1. Sc5Si2Sb2 (space group Cmce): r²SCAN average surface energy γ_avg of the Wulff particle 1.00 J/m², proportion of the equilibrium particle surface occupied by the dominant facet type 41 %, particle flatness (Wulff model) 1.479, elongation of the equilibrium morphology 1.02, Wulff shape sphericity Ψ 0.88, nanoparticle formation energy (size 5 nm) -0.798 eV atom⁻¹
2. Mn2Pd3 (space group Cmmm): r²SCAN average surface energy γ_avg of the Wulff particle 1.655 J/m², particle flatness (Wulff model) 1, elongation of the equilibrium morphology 1, Wulff shape sphericity Ψ 0.94, nanoparticle formation energy (size 5 nm) -0.289 eV atom⁻¹
3. KZr2Te6 (space group Immm): r2SCAN+rVV10 average surface energy γ_avg of the Wulff particle 0.36 J/m², proportion of the equilibrium particle surface occupied by the dominant facet type 56 %, particle flatness (Wulff model) 1.085, elongation of the equilibrium morphology 2.06, Wulff shape sphericity Ψ 0.86, nanoparticle formation energy (size 5 nm) -0.865 eV atom⁻¹
4. cubic HgTe (space group F-43m): PBEsol average surface energy γ_avg of the Wulff particle 0.183 J/m², proportion of the equilibrium particle surface occupied by the dominant facet type 73 %, particle flatness (Wulff model) 1, elongation of the equilibrium morphology 1, Wulff shape sphericity Ψ 0.94, nanoparticle formation energy (size 5 nm) -0.094 eV atom⁻¹
5. Cs3Pd2Hg7 (space group I4/mmm): r²SCAN average surface energy γ_avg of the Wulff particle 0.20 J/m², proportion of the equilibrium particle surface occupied by the dominant facet type 55 %, particle flatness (Wulff model) 2.366, elongation of the equilibrium morphology 1, nanoparticle formation energy (size 5 nm) -0.227 eV atom⁻¹
6. FeNi4 (space group Cmmm): r²SCAN average surface energy γ_avg of the Wulff particle 2.365 J/m², particle flatness (Wulff model) 1.02, elongation of the equilibrium morphology 1, Wulff shape sphericity Ψ 0.93, nanoparticle formation energy (size 5 nm) 0.102 eV atom⁻¹
7. ZrNbNi6 (space group Pmm2): r²SCAN average surface energy γ_avg of the Wulff particle 2.399 J/m², proportion of the equilibrium particle surface occupied by the dominant facet type 29 %, particle flatness (Wulff model) 1.03, elongation of the equilibrium morphology 1.01, Wulff shape sphericity Ψ 0.96, nanoparticle formation energy (size 5 nm) -0.099 eV atom⁻¹
8. Mn2Fe3Al4 (space group C2/m): r²SCAN average surface energy γ_avg of the Wulff particle 1.83 J/m², proportion of the equilibrium particle surface occupied by the dominant facet type 30 %, particle flatness (Wulff model) 1.02, elongation of the equilibrium morphology 1.1, Wulff shape sphericity Ψ 0.93, nanoparticle formation energy (size 5 nm) -0.008 eV atom⁻¹